DFT results

DFT (r2SCAN) predicts that cubic AlVNbTi (F4̄3m) has a lightness in the CIE L*a*b* color space of 79, a CIE 1976 a* coordinate of 1, a yellowness (b*) of 0.00 and a CIELAB chroma C* of 1.
DFT (r2SCAN) predicts that tetragonal GaCu₄Ca₂Ge₃ (P4̄m2) has a lightness in the CIE L*a*b* color space of 82, a CIE 1976 a* coordinate of -4, a yellowness (b*) of 25 and a CIELAB chroma C* of 25.